First-principles data

formula; space group; functional; calculated smallest direct band-gap energy Eg,dir [eV]
monoclinic PdN6O14; P21/c; hybrid DFT (HSE06); 2.10